DFT results

With hybrid DFT (HSE06), we obtain for an O vacancy close to the interface between SiO2 and the underlying Si3N4 (1.4 Å from interface 2 in a-SiO2, coordinated by 2 Si) (remark: one site in one model; a metastable level; this method missed its lab check) a vertical level above valence band of amorphous Si3N4 (charge +2 to +1) of 2.89 eV, a relaxation energy after the vertical transition (charge +2 to +1) of 2.19 eV, a vertical level above valence band of amorphous Si3N4 (charge +1 to +2) of -0.40 eV, a relaxation energy after the vertical transition (charge +1 to +2) of 1.09 eV and a mass-weighted displacement ΔQ between the charge states (+2/+1) of 3.0 amu^½ Å.